DFT results

La8Pb5Sn [I-4] was studied in SCAN (remark: doubtful: it includes the strain energy of another functional's geometry), where its energy of mixing from La4Pb3 and La4Sn3 in the I-43d structure equals 0.094 meV/atom.